With r²SCAN, we obtain for a (100)-oriented surface of V₅Sn in Cmmm (slab thickness = 8.7 Å) a surface energy σ of 2.29 J/m².

With PET-OMAD-S (machine-learned potential), we obtain for a (110)-oriented surface of FeB-type TiSi (slab thickness = 6.3 Å) a surface energy σ of 2.04 J/m².

Calculations on the (11-20) surface of CaAgF3 in R3c (5.9 Å film) with HSE06 yield a surface energy σ of 0.36 J/m².

Calculations on a (110)-oriented surface of Al₂CO in I4̄2d (slab thickness = 6.2 Å) with LDA (remark: doubtful: it includes the strain energy of another functional's geometry) yield a surface energy σ of 2.16 J/m².

Calculations on a (001)-oriented surface of Ti₂IrRh in Cmcm (slab thickness = 4.3 Å) with GGA-PBEsol yield a surface energy σ of 2.23 J/m².

With SCAN, we obtain for a (010)-oriented surface of FrHPo in Amm2 (slab thickness = 12.5 Å) (remark: doubtful: it includes the strain energy of another functional's geometry) a surface energy σ of 0.17 J/m².

With MS-PBEl, we obtain for a (010)-oriented surface of MgCdHgS₃ in Imm2 (slab thickness = 6.2 Å) (remark: doubtful: it includes the strain energy of another functional's geometry) a surface energy σ of 0.35 J/m².

Calculations on a (010)-oriented surface of TiNi₅ in Cmmm (slab thickness = 10.5 Å) with SevenNet-l3i5 (machine-learned potential) yield a surface energy σ of 1.80 J/m².

With PET-OMat-S (machine-learned potential), we obtain for a (100)-oriented surface of BaMgSnAs₂ in Cmc2₁ (slab thickness = 6.8 Å) a surface energy σ of 0.51 J/m².

With HSE06, we obtain for a (100)-oriented surface of PtPd₄Ni₄ in I4/mmm (slab thickness = 8.0 Å) (remark: doubtful: it includes the strain energy of another functional's geometry) a surface energy σ of 1.40 J/m².

Calculations on a (112̄0)-oriented surface of Cu₂Al in P3̄m1 (slab thickness = 8.2 Å) with r²SCAN yield a surface energy σ of 1.46 J/m².

Calculations on a (110)-oriented surface of Y₂AuAg₃ in P4mm (slab thickness = 5.2 Å) with GGA-PBEsol yield a surface energy σ of 1.06 J/m².